{"compound": "monoclinic Au7Ca3Si4", "space_group": "C2/m, monoclinic", "method": "DFT-r2SCAN", "average net Bader charge per Ca atom [e]": 1.44, "average net Bader charge per Au atom [e]": -0.82, "average net Bader charge per Si atom [e]": 0.35}
{"compound": "Ti4C3S", "space_group": "P63/mmc", "method": "DFT-r2SCAN", "heat of formation [eV/atom]": -1.19}
{"compound": "tetragonal Ni2SmSi2", "space_group": "I4/mmm, tetragonal", "method": "DFT-r2SCAN", "nearest-neighbour bond length d(Ni–Si) [Å]": 2.30, "nearest-neighbour bond length d(Sm–Si) [Å]": 3.09}
{"compound": "tetragonal Zn2AgMo", "space_group": "P4/mmm, tetragonal", "method": "DFT-r2SCAN", "Drude plasma energy ħΩ_p [eV]": 5.90, "√⟨v_F²⟩ [×10⁵ m/s]": 8.19, "ρ·λ [×10⁻¹⁶ Ω m²]": 12.0, "minimum plasma frequency [eV]": 5.28, "largest principal plasma frequency [eV]": 6.19, "ρλ along the most favorable axis [×10⁻¹⁶ Ω m²]": 11.2}